DFT results

aluminium nitride, B–Ga complex (BAl–GaAl), charge +1, C1 symmetry, local vibrational mode: the 2nd highest of 2 by DFT (r2SCAN) → ¹¹B→¹⁰B isotope shift of the harmonic frequency for the defect's B atom 27.8 cm⁻¹
cubic yttrium sesquioxide (Ia-3), Si–vacancy complex (SiY–VO), charge +1, C1 symmetry, local vibrational mode: the highest of 3 by DFT (r2SCAN) (remark: its lab check passed, but had no case like this) → Δω_harm (²⁸Si→³⁰Si at defect Si) -6.5 cm⁻¹
gallium mononitride, As–B complex (AsN–BGa), charge +4, C1 symmetry, local vibrational mode: the 2nd highest of 5 found about its light atoms by DFT (r2SCAN) (remark: further local modes may be missing) → ¹¹B→¹⁰B isotope shift of the harmonic frequency for the defect's B atom 32.4 cm⁻¹, change in harmonic vibrational frequency upon ¹⁵N labeling of one ¹⁴N located 1.47 Å from the B of the defect -7.0 cm⁻¹
gallium monoarsenide, B–H complex (B(Ga)–H(i)), charge -1, C3v symmetry, local vibrational mode: the 3rd highest of 4, 2-fold degenerate by DFT (r2SCAN) → ¹¹B→¹⁰B isotope shift of the harmonic frequency for the defect's B atom 23.7 cm⁻¹